WC predicts that CsKBi2O5 (P1) (remark: doubtful: the cell and its end members may not have kept one structure) has a ΔH_mix relative to Cs2Bi2O5 (P1) and K2Bi2O5 (P1) of 10.83 meV/atom.